Computed values

1. HgNpO$_{8}$Te$_{2}$ [C2/m]: r²SCAN+rVV10 electron band mass 4.70 m_e
2. Li3(SO3)(OH) [P21/m]: r²SCAN+rVV10 electron band mass 1.30 m_e